NbMn (space group Pm-3m, No. 221); r²SCAN; states at the Fermi level per eV per atom of its element (Nb 4d) 0.18; states at the Fermi level per eV per atom of its element (Mn 3d) 0.30
Na₃PtF₇ (space group Cm, No. 8); r²SCAN; cohesive energy with spin-orbit coupling 3.70 eV/atom
La2Rh3AuSb4 (space group P-4m2); r²SCAN; calculated band gap with spin-orbit coupling 0.00 eV
SrCrN₃ (space group P2₁/m, No. 11); r²SCAN; plasma frequency 1.25 eV; rms Fermi velocity 2.54 ×10⁵ m/s; resistivity times mean free path 91.1 ×10⁻¹⁶ Ω m²; lowest plasma frequency 0.80 eV; highest plasma frequency 1.77 eV; resistivity times mean free path along best axis 48.8 ×10⁻¹⁶ Ω m²
KNaPb₂Br₆ (space group R3, No. 146); r2SCAN+rVV10; energy of formation -1.35 eV/atom
LaIr₂Ge₂ (space group P4/nmm, No. 129); r²SCAN; states at Fermi level with spin-orbit coupling 0.49 per eV per atom
ZrTi2Zn (space group P4/mmm); r²SCAN; permittivity at 633 nm (ε1) -2.7; permittivity at 633 nm (ε2) 24
Y₂CuAu₃Al₄ (space group P-4m2, No. 115); r²SCAN (remark: metallic, and in good metals electrons carry most of the heat); bulk over shear modulus 2.93; longitudinal sound speed 4.42 km/s; transverse sound speed 2.14 km/s; mean sound speed 2.41 km/s; Debye temperature 269 K; minimum lattice thermal conductivity 0.68 W/(m K)